DFT results

Hf7YS12 (C2/m)
functional: DFT-r2SCAN
total magnetic moment per atom: 0.0 Bohr magnetons per atom

Ti4Sn11TeO32 (Fmmm)
functional: r2SCANh
total magnetic moment per atom: 0.0 Bohr magnetons per atom

Ta3Ir4Ga (C2/m)
functional: DFT (LDA)
total magnetic moment per atom: 0.0 Bohr magnetons per atom

AlTa8Hf (C2/m)
functional: DFT-r2SCAN
total magnetic moment per atom: 0.0 Bohr magnetons per atom

Ni2Mg5O8 (Immm)
functional: r2SCAN+U
total magnetic moment per atom: 0.0 Bohr magnetons per atom

Ni2ZrSc2 (C2/m)
functional: DFT-r2SCAN
total magnetic moment per atom: 0.1 Bohr magnetons per atom

ScCuY2O6 (P-1)
functional: DFT-r2SCAN
total magnetic moment per atom: 0.0 Bohr magnetons per atom

CuLuTeSe (P3m1)
functional: DFT-r2SCAN
total magnetic moment per atom: 0.0 Bohr magnetons per atom

AsO2F (Cc)
functional: r2SCAN+rVV10
total magnetic moment per atom: 0.0 Bohr magnetons per atom

Ru15Ti16Sb (Fm-3m)
functional: DFT-r2SCAN
total magnetic moment per atom: 0.0 Bohr magnetons per atom

SiSBr2 (C2/c)
functional: HSEsol
total magnetic moment per atom: 0.0 Bohr magnetons per atom

Ir2SrP2 (Pnma)
functional: r2SCAN+rVV10
total magnetic moment per atom: 0.0 Bohr magnetons per atom

Sn4PdCs2 (Ccce)
functional: r2SCAN+rVV10
total magnetic moment per atom: 0.0 Bohr magnetons per atom

Ni2MgO3 (Fm-3m)
functional: DFT-r2SCAN
total magnetic moment per atom: 0.0 Bohr magnetons per atom

TiSeS (P63mc)
functional: r2SCAN+rVV10
total magnetic moment per atom: 0.0 Bohr magnetons per atom

Fe4SiSb (P4/mmm)
functional: DFT-r2SCAN
total magnetic moment per atom: 0.0 Bohr magnetons per atom